DFT results

HSE06 run on Cu2Ni5Ti (I4/mmm), (100) face, 9.0 Å film finished: electron work function = 4.46 eV
TASK run on AgRu5Y6 (Immm), (001) face, 14.3 Å film finished: electron work function = 3.21 eV
r2SCAN run on Al2GaSc2N5 (R3m), Cd_Al (site 2 of 2), 1 in 8 finished: total spin magnetic moment of the cell = 1 μ_B, maximum local spin moment = 0.118 μ_B
HSE06 run on InAgAuY, (110) thin film, about 10 Å thick finished: electron work function = 3.86 eV
r2SCAN run on KCNS (Pbcm), (010) face, 9.9 Å film finished: avg. NN distance rNN = 1.706 Å, slab thickness between the outermost nuclei = 8.804 Å, closest atom–atom distance = 1.180 Å
HSE06 run on AuLi5O4 (C2/m), P_O, 1 in 16 finished: a-axis length = 4.782 Å, lattice parameter b = 9.596 Å, cell parameter along the c axis = 4.763 Å, average nearest-neighbor distance at the 6-coordinate dopant site = 2.359 Å, lattice volume change on a per-atom basis = 5.894 %
r2SCAN run on Ti6PdSn (Pm-3), neutral Ti vacancy, 32-atom cell finished: average displacement of first-nearest-neighbor atoms away from the defect site = -0.014 Å, largest atomic shift in the host crystal = 0.273 Å
r2SCAN run on Bi2HgCaBa (Cmc2_1) finished: VRH shear modulus G = 19.12 GPa, modulus of elasticity (Hill average) = 47.98 GPa, Poisson's ratio from the Hill-averaged bulk and shear moduli = 0.255, polycrystalline P-wave velocity = 2.772 km s⁻¹, transverse sound velocity vt of the polycrystalline aggregate = 1.590 km s⁻¹, Debye temperature from elastic constants = 160.8 K
HSE06 run on AlGa3Sc2N6 (C2/m), (100) face, 13.6 Å film finished: E_surf = 2.25 J/m^2
vdW-DF-cx run on Fe5Ge (P-3m1) (remark: doubtful: it includes the strain energy of another functional's geometry) finished: heat of formation = -0.06 eV/atom
r2SCAN run on ZrHfCN (P4mm), neutral Vac_Hf (next to 4 C and 2 N), 48-atom cell finished: DOS within ~0.4 eV of EF = 0.216 states/eV per atom
r2SCAN run on CaLa3In12 (P4/mmm), neutral La interstitial, 32-atom cell (remark: doubtful: a label or description may not fit the structure that was computed) finished: largest atomic shift in the host crystal = 3.168 Å
r2SCAN run on Sn2ZnSr (P2_1/m), (010) face, 11.3 Å film finished: avg. NN distance rNN = 2.892 Å, slab thickness between the outermost nuclei = 9.772 Å, closest atom–atom distance = 2.618 Å
optB88-vdW run on dibarium silicide (Pnma), (001) face, 10.0 Å film finished: CBM depth below vacuum = 2.10 eV
r2SCAN run on NbHf2TiC4 (P2/m) finished: a-axis length = 5.533 Å, lattice parameter b = 3.202 Å, cell parameter along the c axis = 5.542 Å
HSE06 run on CoSrNa2O4 (I-4), (100) face, 8.5 Å film finished: E_vac − E_VBM = 6.29 eV
HSE06 run on Cu2Sn (P4/nmm) (remark: doubtful) finished: DOS within ~0.4 eV of EF = 0.265 states/eV per atom
mBEEF run on cubic rubidium hexafluorotitanate (Fm-3m) finished: calculated largest gap near EF = 5.683 eV, calculated gap between the highest occupied and lowest unoccupied levels = 5.683 eV
PBEsol run on TlLi2I2Cl (I-42m) finished: highest Gamma-point phonon wavenumber of the calculated cell = 403.3 1/cm
vdW-DF-cx run on GaNi2Y2 (Immm) finished: DOS within ~0.2 eV of EF = 0.730 states/eV per atom
HSE06 run on GaCo3, (100) thin film, about 7 Å thick finished: magnetization M = 1.19 μB per atom
HSEsol run on Nb7TaN5 (Amm2), neutral Vac_N (next to 6 Nb), 26-atom cell finished: DOS within ~0.4 eV of EF = 0.467 states/eV per atom
r2SCAN-L run on AlNi4 (C2/m), Pb_Al, 1 in 6 finished: DOS within ~0.4 eV of EF = 1.325 states/eV per atom
LDA run on Ni2Co5Rh (Pmmn) finished: DOS within ~0.4 eV of EF = 1.135 states/eV per atom, spin polarization near the Fermi level = -34.66 %, maximum local spin moment = 1.684 μ_B